When the (001) surface of Cr3Ru2CdGe in P4/nmm is calculated with r2SCAN meta-GGA, the surface energy is 0.9 J/m2.
We ran HSE06 hybrid DFT on CsRbGdLuO4 in Pmma and found that its calculated band gap is 4.3 eV.
When the (1 0 3) facet of tetragonal YOF is calculated with r2SCAN meta-GGA, the surface energy is 1.0 J/m2.
We ran r2SCAN meta-GGA on NbV7O20 in P1 and found that its density is 3.05 g/cm³, its energy above competing phases is 31 meV/atom and its cohesive energy is 5.93 eV/atom.
When LaNi3 in Pmma is calculated with r2SCAN+rVV10, the density is 8.31 g/cm³, the cohesive energy is 4.95 eV/atom and the states at Fermi level is 0.766 per eV per atom.
When α-LaB3O6 is calculated with r2SCAN meta-GGA, the energy above competing phases is 7 meV/atom.
When the (1 1 0) facet of FeB in I41/amd is calculated with r2SCAN meta-GGA, the surface energy is 2.2 J/m2.
We ran r2SCAN+D4 on LiBiO2(OH)2 in C2/c and found that its calculated band gap is 2.0 eV.